Simulation summary

| Formula | System | Functional | Result |
|---|---|---|---|
| the gas-phase protolysis GeCl4 + HBr → GeBrCl3 + HCl | - | ωB97X-D3(BJ) | Ge-Br distance (new bond, first product) 2.26 Å; MBO(Ge–Br) for the new bond in the first product 1.11; Hirshfeld charge q(Ge) in the first product 0.40 e; r(H–Cl) for the bond formed in the second product 1.28 Å; MBO(H–Cl) for the new bond in the second product 0.99 |
| TS for the homogeneous vapor-phase exchange of ligands that converts SiBr4 and GeH4 into SiHBr3 and GeH3Br | singlet path | ωB97X-D3(BJ) | d(Ge–Br) of the forming bond 2.63 Å; BO_Mayer(Ge–Br) of the forming bond 0.48 |